Computed values

| compound | symmetry | case | method | mean surface energy [J/m²] | mean tensile surface stress averaged over directions [N/m] |
|---|---|---|---|---|---|
| monoclinic PtFe<sub>2</sub>Ba<sub>3</sub>O<sub>9</sub> (100) surface | C2/m, No. 12 | top layer Fe, then Ba<sub>2</sub>O<sub>6</sub> | r2SCAN meta-GGA | 1.07 | -1.3 |
| La3Se4 | I-43d | (100) surface, ending in half a plane of Se over La and, on the other side, ending in half a plane of Se over 2 La | r2SCAN+rVV10 | 0.82 | 0.5 |